Calculated properties

DFT-r2SCAN predicts that Si-site Mg in trigonal tantalum disilicide (TaSi2) (P3_212, No. 153) (substitution level 1/18) has an a-axis length of 4.796 Å, a unit-cell edge length c of 6.609 Å, a mean distance between the dopant and its 14 nearest neighbours of 2.875 Å and a relative change in mean atomic volume of 1.536 %.